## Ni6GeSi5 (space group Pmm2), -1.2% biaxial strain in the (001) plane
GFN1-xTB (tight binding) results
remark: doubtful: it relaxed to a cell whose proportions differ from the given one's by over 8%
energy relative to the unstrained cell: 1.161 meV/atom
mean in-plane stress, positive in tension: -1.430 GPa

## Li3OBr (space group Pm-3m), on the lattice of Li3OCl
GW (G0W0 from PBE) results
theoretical smallest direct gap: 6.471 eV

## Mo (molybdenum), at 20 GPa
LDA (VWN) results
density of states within about 0.2 eV of the Fermi level: 0.617 states/eV per atom
mean Fermi velocity: 8.350 10⁵ m/s

## Al2InGaO6 (space group P-3m1)
DFT (PBEsol) results
energy of formation: -2.4 eV/atom